First-principles data

Crystal & System & Method & Remark & (+2/+1) charge transition level above the VBM of 4H-SiC [eV] \\
\hline
C interstitial near the interface of SiO₂ on the (0001) and (000-1) faces of 4H-SiC, model 3 & 4H-SiC(0001) Si-face/SiO₂ interface 1, site 1.5 Å on the 4H-SiC side, 2 C and 1 Si bonds at charge +2 vs. 1 C and 3 Si bonds at charge -2 & TASK & one site in one model; one charge is only metastable; the defect moves or rebonds away from this site; its depth differs with its charge; the same calculation in HSE06 missed its lab check & -0.47 \\